{"formula": "calcium silicon nitride", "sg": "I-42d", "xc": "r2SCAN meta-GGA", "ρ_calc [g/cm³]": 3.322, "mean NN distance [Å]": 1.922, "cell parameter a [Å]": 5.240, "unit-cell edge length c [Å]": 7.004, "⟨d⟩ from the Ca site to its 4 NNs [Å]": 2.436}
{"formula": "SrSbO3", "sg": "R-3", "xc": "HSE06 hybrid DFT", "ρ_calc [g/cm³]": 5.980, "mean NN distance [Å]": 2.125, "cell parameter a [Å]": 5.919, "unit-cell edge length c [Å]": 14.13, "mean Sb–neighbor distance (6 nearest neighbors) [Å]": 2.126}
{"formula": "PdPt2TeS4Se", "sg": "P1", "xc": "r²SCAN+D3(BJ)", "ρ_calc [g/cm³]": 7.844, "mean NN distance [Å]": 2.432, "cell parameter a [Å]": 6.234, "b [Å]": 6.235, "unit-cell edge length c [Å]": 6.250, "mean Pt–neighbor distance (6 nearest neighbors) [Å]": 2.463}
{"formula": "NaBaAgGeSe4", "sg": "I-4", "xc": "r2SCAN meta-GGA", "ρ_calc [g/cm³]": 4.908, "mean NN distance [Å]": 2.600, "cell parameter a [Å]": 7.332, "unit-cell edge length c [Å]": 8.267, "⟨d⟩ from the Ge site to its 4 NNs [Å]": 2.366}
{"formula": "Hf3Zr5Al4", "sg": "Cm", "xc": "r2SCAN meta-GGA", "ρ_calc [g/cm³]": 7.319, "mean NN distance [Å]": 2.945, "cell parameter a [Å]": 10.98, "b [Å]": 9.507, "unit-cell edge length c [Å]": 5.494, "conventional unit cell angle β [°]": 119.6}
{"formula": "GaAsSSe3", "sg": "P1", "xc": "r2SCAN meta-GGA", "ρ_calc [g/cm³]": 4.228, "mean NN distance [Å]": 2.283, "cell parameter a [Å]": 5.806, "b [Å]": 5.901, "unit-cell edge length c [Å]": 6.248, "⟨d⟩ from the As site to its 4 NNs [Å]": 2.302}
{"formula": "Fr2Ag3Cl5", "sg": "C2/m", "xc": "HSE06 hybrid DFT", "ρ_calc [g/cm³]": 4.973, "mean NN distance [Å]": 2.820, "cell parameter a [Å]": 15.60, "b [Å]": 4.455, "unit-cell edge length c [Å]": 9.989, "conventional unit cell angle β [°]": 114.3}
{"formula": "Sc3PtRh2Ga3", "sg": "P-62m", "xc": "r2SCAN meta-GGA", "ρ_calc [g/cm³]": 8.108, "mean NN distance [Å]": 2.663, "cell parameter a [Å]": 7.084, "unit-cell edge length c [Å]": 3.510, "⟨d⟩ from the Pt site to its 9 NNs [Å]": 2.678}